Formula	Symmetry	System	Theory	Remark	Result
Cd3ZnSeTe3	No. 156	-	r²SCAN	-	median ħω of optical transitions 4.602 eV
ZrTaSTe3	No. 156	-1.5% biaxial strain parallel to (0001)	optB88-vdW	-	cell volume per atom 26.4 Å3/atom
VS2H	No. 160	under uniaxial strain of +3% in the [1-100] direction	CHGNet 0.3.0+D3(BJ) (machine-learned potential)	doubtful: it relaxed to a cell whose proportions differ from the given one's by over 8%	strain energy per atom 3.931 meV/atom; σ (uniaxial, tension positive) 3.604 GPa
NaH	No. 186	in the unit cell of AgH	PBEsol	-	lowest ω_opt(Γ) (< 0 if imaginary) -63.14 cm-1
fct CoPt	-	120° spin spiral	PBEsol	doubtful	relative energy vs. the run started with all spins parallel 198.4 meV per Co atom
HfV6Mn2	No. 12	-	HSE06	-	theoretical band gap 0.00 eV
TaNbI6Br2	C2	-	HSE06+D3	-	theoretical smallest valence-to-conduction band gap at the same k-point 0.980 eV
Mg7S2Se2Te3	No. 160	-2.25% biaxial strain parallel to (11-20)	PET-OMAD-S (machine-learned potential)	-	strain energy per atom 5.639 meV/atom; mean in-plane stress (negative in compression) -1.409 GPa